DFT results

formula; space group; theory; result
CaMg9Ga3; C2/m; r2SCAN; "interband ε2 (0.5 eV) 129; interband ε2 (0.75 eV) 91; interband ε2 (1 eV) 61; interband ε2 (1.25 eV) 44; interband ε2 (1.5 eV) 33; interband ε2 (2 eV) 19"
Zr2Pt3CuSi4; P-4m2; r2SCAN; "interband ε2 (3 eV) 16; interband ε2 (5 eV) 8.9"
SrAu2Sn; Pnma; r2SCAN; "interband ε2 (0.5 eV) 38; interband ε2 (0.75 eV) 35; interband ε2 (1 eV) 29; interband ε2 (1.25 eV) 31; interband ε2 (1.5 eV) 33; interband ε2 (2 eV) 21"
Y2RuAl3; P6_3/mmc; r2SCAN; "interband ε2 (3 eV) 15; interband ε2 (5 eV) 7.7"
VFe4Rh; Cmmm; r2SCAN; "interband ε2 (0.5 eV) 39; interband ε2 (0.75 eV) 24; interband ε2 (1 eV) 23; interband ε2 (1.25 eV) 24; interband ε2 (1.5 eV) 23; interband ε2 (2 eV) 25"
Sr2Au3ZnGe4; P-4m2; r2SCAN; "interband ε2 (3 eV) 12; interband ε2 (5 eV) 6.8"
SrAu2In5; Immm; r2SCAN; "interband ε2 (0.5 eV) 56; interband ε2 (0.75 eV) 62; interband ε2 (1 eV) 51; interband ε2 (1.25 eV) 45; interband ε2 (1.5 eV) 44; interband ε2 (2 eV) 27"
CaIrGeSi2; I4mm; r2SCAN; "interband ε2 (3 eV) 12; interband ε2 (5 eV) 8.5"
Ba7Ru4O15Cl2; R-3m; r2SCAN; "interband ε2 (3 eV) 1.8; interband ε2 (5 eV) 3.5"
Cu2ZnSi; R-3m; r2SCAN; "interband ε2 (3 eV) 13; interband ε2 (5 eV) 7.6"
SrRhInSn; R3m; r2SCAN; "interband ε2 (0.5 eV) 17; interband ε2 (0.75 eV) 28; interband ε2 (1 eV) 27; interband ε2 (1.25 eV) 15; interband ε2 (1.5 eV) 13; interband ε2 (2 eV) 11"
NdMgPt; P-62m; r2SCAN; "interband ε2 (3 eV) 7.1; interband ε2 (5 eV) 7.0"